DFT results

an O vacancy with 2 N in place of 2 O beside it near the interface of amorphous HfO2 on amorphous In2O3 (distance from interface 1 into the amorphous HfO2: 2.0 Å) was studied in TASK (remark: one site in one model; a nearby site is lower; a lower state of another sort isn't counted; includes a wider rearrangement of the stack; an unsure charge correction; the same calculation in HSE06 missed its lab check), where its (+4/+3) charge transition level above the a-In2O3 VBM equals 0.34 eV.